With DFT (r2SCAN), we obtain for the (100) Ti4VGa3 surface (space group I4/mcm, No. 140) (10.0 Å slab) (remark: doubtful) a mean density of states in a window of roughly ±0.2 eV centred on EF of 0.682 states/eV per atom, a spin polarization P close to the Fermi level of 3.52 % and a largest local spin magnetic moment μ_spin of 1.215 μB. With DFT-PBEsol, we obtain for the (100) surface of Ca2Ir2Ni (space group Immm) (8.7 Å film) (remark: doubtful) a mean density of states in a window of roughly ±0.2 eV centred on EF of 0.889 states/eV per atom. Calculations on the (110) MoRu2Al surface (space group P4/mmm, No. 123) (6.3 Å slab) with vdW-DF3-opt1 yield a mean density of states in a window of roughly ±0.2 eV centred on EF of 0.907 states/eV per atom. With hybrid DFT (HSE06), we obtain for CaPtGa2 (space group Cmcm, No. 63) a mean density of states in a window of roughly ±0.2 eV centred on EF of 0.342 states/eV per atom. With DFT (r2SCAN), we obtain for the (100) Ti3Ga surface (space group Pmmn, No. 59) (4.6 Å slab) a mean density of states in a window of roughly ±0.2 eV centred on EF of 1.599 states/eV per atom. With DFT (LDA), we obtain for the (001) Ag3Al surface (space group C2/c, No. 15) (9.4 Å slab) (remark: doubtful) a mean density of states in a window of roughly ±0.2 eV centred on EF of 0.346 states/eV per atom. With hybrid DFT (HSE06), we obtain for the (10-10) ScOsGe surface (space group P-62m, No. 189) (18.0 Å slab) a mean density of states in a window of roughly ±0.2 eV centred on EF of 0.194 states/eV per atom. With DFT-PBEsol, we obtain for the (010) surface of La2CoPtGe4 (space group Amm2) (10.7 Å film) a mean density of states in a window of roughly ±0.2 eV centred on EF of 0.645 states/eV per atom.